{"compound": "amorphous HfO2 with 6.7 OH per nm²", "system": "reaction HfCl4 → HfCl3* + Cl* at a full inhibitor layer of hexafluoroacetylacetone (enol) (bound by Hhfac + OH* → C5HO2F6* + H2O; 2.5 per nm²), less one molecule per cell,, 1.19 nm² cell, gas at 10 Pa", "method": "transition-state theory on rev-vdW-DF2//r2SCAN+rVV10", "remark": "not checked against measurements; one patch of a glass that a learned potential made; the product can fall back, so it assumes a further step that takes 1 s; the reference layer relaxed to a lower form; with estimated vibrations", "log10 of the site-normalized net reaction rate in s⁻¹ at 150 °C, with competing channels neglected": 2.1, "log10 of the site-normalized net reaction rate in s⁻¹ at 250 °C, with competing channels neglected": -0.8, "log10 of the site-normalized net reaction rate in s⁻¹ at 350 °C, with competing channels neglected": -2.8}
{"compound": "clean W(110)", "system": "reaction HfCp2Me2 → Hf(C5H5)2Me* + Me* (HfCp2Me2 = bis(cyclopentadienyl)dimethylhafnium) at a full inhibitor layer of aniline (bound by aniline → C6H6N* + ½ H2; 2.7 per nm²), less one molecule per cell,, lateral cell area 1.48 nm², under 10 Pa of gas", "method": "transition-state theory on optB88-vdW//r2SCAN+rVV10", "remark": "not checked against measurements; a lower path may exist; the product can fall back, so it assumes a further step that takes 1 s; with estimated vibrations", "log10 of the site-normalized net reaction rate in s⁻¹ at 150 °C, with competing channels neglected": -5.0, "log10 of the site-normalized net reaction rate in s⁻¹ at 250 °C, with competing channels neglected": -7.2, "log10 of the site-normalized net reaction rate in s⁻¹ at 350 °C, with competing channels neglected": -8.7}
{"compound": "amorphous SiO₂ film surface with an areal OH density of 4.1/nm²", "system": "reaction RuCpEt(CO)2 → Ru(C5H5)Et(CO)* + CO (RuCpEt(CO)2 = dicarbonyl(cyclopentadienyl)(ethyl)ruthenium) at a full inhibitor layer of bis(dimethylamino)dimethylsilane (bound by SiMe2(NMe2)2 + H* → SiC4H12N* + C2H7N; 2.1 per nm²), less one molecule per cell,, lateral cell area 1.45 nm², under 10 Pa of gas", "method": "transition-state theory on optB88-vdW//r2SCAN+rVV10", "remark": "not checked against measurements; a product has no bond to the surface, and might desorb; from a constrained structure, not a true saddle; one patch of a glass that a learned potential made; the reference layer relaxed to a lower form; the slab has a lower form; with estimated vibrations", "log10 of the site-normalized net reaction rate in s⁻¹ at 150 °C, with competing channels neglected": -19.9, "log10 of the site-normalized net reaction rate in s⁻¹ at 250 °C, with competing channels neglected": -16.2, "log10 of the site-normalized net reaction rate in s⁻¹ at 350 °C, with competing channels neglected": -13.8}
{"compound": "clean Cu(111)", "system": "reaction HfCp(NMe2)3 → Hf(C5H5)(NMe2)2* + NMe2* (HfCp(NMe2)3 = (cyclopentadienyl)tris(dimethylamido)hafnium) at a full inhibitor layer of thiophene (bound by thiophene → C4H3S* + ½ H2; 4.7 per nm²), less one molecule per cell,, lateral cell area 1.48 nm², under 10 Pa of gas", "method": "transition-state theory on optB88-vdW//r2SCAN+rVV10", "remark": "not checked against measurements; a surface atom is drawn up, over an unknown barrier; an unconfirmed saddle; the inhibitors move aside, over an unknown barrier; the product can fall back, so it assumes a further step that takes 1 s; with estimated vibrations", "log10 of the site-normalized net reaction rate in s⁻¹ at 150 °C, with competing channels neglected": -27.2, "log10 of the site-normalized net reaction rate in s⁻¹ at 250 °C, with competing channels neglected": -25.3, "log10 of the site-normalized net reaction rate in s⁻¹ at 350 °C, with competing channels neglected": -23.9}
{"compound": "pristine (100) surface of TiN", "system": "reaction [C6H5O3P]H* + Ru(EtCp)2 → [C6H5O3P]Ru(EtCp)* + EtCpH (Ru(EtCp)2 = bis(ethylcyclopentadienyl)ruthenium) at a full inhibitor layer of phenylphosphonic acid (bound by PhPO3H2 → PC6H6O3* + ½ H2; 4.5 per nm²), less one molecule per cell,, lateral cell area 1.78 nm², under 10 Pa of gas", "method": "transition-state theory on optB88-vdW//r2SCAN+rVV10", "remark": "not checked against measurements; a higher saddle may lie on the way; no saddle was found; the products lie above the transition state; with estimated vibrations", "log10 of the site-normalized net reaction rate in s⁻¹ at 150 °C, with competing channels neglected": -23.6, "log10 of the site-normalized net reaction rate in s⁻¹ at 250 °C, with competing channels neglected": -18.3, "log10 of the site-normalized net reaction rate in s⁻¹ at 350 °C, with competing channels neglected": -14.7}
{"compound": "bare Ru(0001)", "system": "reaction HfCl4 → HfCl4* (between the inhibitors) at a full inhibitor layer of butyltrihydroxysilane (bound by Si(nBu)(OH)3 → SiC4H11O3* + ½ H2; 5.1 per nm²), less one molecule per cell,, 1.57 nm² cell, gas at 10 Pa", "method": "transition-state theory on optB88-vdW//r2SCAN+rVV10", "remark": "not checked against measurements; from a constrained structure, not a true saddle; the reference layer relaxed to a lower form; the top may be a constrained point on the way into the layer; with estimated vibrations", "log10 of the site-normalized net reaction rate in s⁻¹ at 150 °C, with competing channels neglected": -5.3, "log10 of the site-normalized net reaction rate in s⁻¹ at 250 °C, with competing channels neglected": -4.3, "log10 of the site-normalized net reaction rate in s⁻¹ at 350 °C, with competing channels neglected": -3.7}